First-principles data

r2SCAN+rVV10 run on Cs3BaHg2Cl9 (space group P-3m1) finished: volume = 33.2 Å³/atom
DFT (r2SCAN) run on orthorhombic In1 La1 Ni1 Rh1 (space group Pmma) finished: electrons per atom (filled shells, La 5d) = 2.2, band centre from the Fermi level (filled shells, La 5d) = -2.54 eV, electrons per atom (filled shells, La 4f) = 0.2, band centre from the Fermi level (filled shells, La 4f) = -1.70 eV, electrons per atom (filled shells, Ni 3d) = 8.8, band centre from the Fermi level (filled shells, Ni 3d) = -1.73 eV
r2SCAN+U run on monoclinic Co2 Gd2 O7 Sr1 (space group P21) finished: shear modulus = 61.4 GPa, Young's modulus = 163 GPa, Poisson ratio = 0.32, density = 7.21 g/cm³, hydrostatic bulk modulus = 154 GPa, universal anisotropy index = 0.37
DFT (r2SCAN) run on monoclinic F8 Rb1 Tl2 (space group C2/m) finished: electron density of states mass = 2.2 m_e, effective density of conduction states at 300 K = 8.2e+19 per cm³, distance to the next conduction band of its spin = 3.53 eV, distance to the conduction bottom of the other spin = 1.59 eV, hole mass = 3.0 m_e, hole density of states mass = 4.5 m_e
r2SCAN+SOC run on monoclinic Bi1 S4 Sc1 Tl2 (space group P2/m) finished: valence spin splitting = 0.00 meV, valence spin splitting coefficient α = 0.00 eV Å, conduction spin splitting = 0.00 meV, conduction spin splitting coefficient α = 0.00 eV Å
r2SCAN+rVV10 run on LaPdBi (space group P63/mmc) finished: colour CIELAB (L*) = 74, colour CIELAB (a*) = 3, colour CIELAB (b*) = 4, colour CIELAB (C*) = 5
DFT (r2SCAN) run on tetragonal Au1 Mg6 Sn1 (space group P4/mmm) finished: resistivity times mean free path along worst axis = 12.5 ×10⁻¹⁶ Ω m²
r2SCAN+SOC run on tetragonal Al1 Cs1 F4 (space group I4/mcm) finished: valence spin splitting = 0.00 meV, valence spin splitting coefficient α = 0.00 eV Å, conduction spin splitting = 0.00 meV, conduction spin splitting coefficient α = 0.00 eV Å
DFT (r2SCAN) run on orthorhombic Ca2 Ni1 P1 (space group Amm2) finished: magnetisation = 0.037 T, spin polarisation at Fermi level = 9 %
r2SCAN+U run on CrTi5(PO4)6 (space group P1) finished: magnetic moment = 0.06 μB/atom
DFT (r2SCAN) run on monoclinic Mg1 Rh3 Sb3 V2 (space group Cc) finished: electron density of states mass = 1.3 m_e, effective density of conduction states at 300 K = 3.6e+19 per cm³, distance to the next conduction band = 0.29 eV, hole mass = 2.9 m_e, hole density of states mass = 6.0 m_e, effective density of valence states at 300 K = 3.7e+20 per cm³
r2SCAN+rVV10 run on chalcopyrite CdSiSb2 finished: volume = 29.9 Å³/atom
DFT (r2SCAN) run on tetragonal Cu1 O6 Ru1 Sr2 (space group I4/m) finished: log moment slope with log volume = -0.06, hydrostatic bulk modulus = 133 GPa
r2SCAN+rVV10 run on monoclinic Cl4 Hf1 I2 In2 (space group C2/m) finished: calculated least direct gap with spin-orbit coupling = 2.63 eV
DFT (r2SCAN) run on PdPtZn (space group I4mm) finished: interband ε2 (0.5 eV) = 36, interband ε2 (0.75 eV) = 24, interband ε2 (1 eV) = 19, interband ε2 (1.25 eV) = 19, interband ε2 (1.5 eV) = 18, interband ε2 (2 eV) = 15
DFT (r2SCAN) run on tetragonal Cu1 Ga1 Ge2 La1 (space group I-4m2) finished: electrons per atom (filled shells, La 5d) = 2.2, band centre from the Fermi level (filled shells, La 5d) = -2.78 eV, electrons per atom (filled shells, La 4f) = 0.2, band centre from the Fermi level (filled shells, La 4f) = -1.60 eV, electrons per atom (filled shells, Cu 3d) = 9.7, band centre from the Fermi level (filled shells, Cu 3d) = -3.36 eV